Calculated properties

When the recoil ejection of SiCl3 from the surface of H-terminated Si(111) (one H per surface Si) after addition of 2.6 HCl per nm² (center-of-mass impulse on SiCl3 along the outward normal, with its Si atom 0.82 Å below the highest atom and 1 Si-Si bond to the substrate, cell area 1.15 nm², T = 0 K) is calculated with r²SCAN, the length of its Si-Si bond to the surface (before the kick) is 2.34 Å, the mean Si-Cl bond length within the group (before the kick) is 2.05 Å and the total Bader charge of the group (before the kick) is -0.35 e.